Task: estimate the r²SCAN result for an O atom (bonded to 3 Ga; to 2 Ga and 1 Zn without the defect; 1.52 Å from the defect) at an O vacancy holding one H (charge +1; as H on metal; the missing O was bonded to 3 Ga; nearest metals Ga at 1.6 Å, Ga at 2.1 Å, Ga at 2.7 Å, Ga at 2.8 Å and In at 3.3 Å) in amorphous InGaZnO₄ quenched at 3 K/ps (remark: such values missed their lab check; a learned potential made the glass; includes a lasting rearrangement of the glass).
Answer: ¹⁷O quadrupole coupling C_Q (eQV_zz/h) 5.36 MHz and electric field gradient asymmetry parameter 0.39